Simulation summary

Ta(110) with 1/4 ML of substitutional Ru in the topmost layer | r2SCAN+rVV10 (remark: the added element's arrangement is assumed) | d-band centroid of outermost-layer Ru measured from the Fermi level: -1.13 eV | d-band centroid of outermost-layer Ta measured from the Fermi level: 1.08 eV